{"compound": "Au5Zn6Ga", "space_group": "Cmmm", "method": "r2SCAN meta-GGA", "ρλ along the worst axis [×10⁻¹⁶ Ω m²]": 12.1}
{"compound": "CuTi3Zn2", "space_group": "P4/mmm, #123", "method": "r2SCAN meta-GGA", "ρλ along the worst axis [×10⁻¹⁶ Ω m²]": 19.2}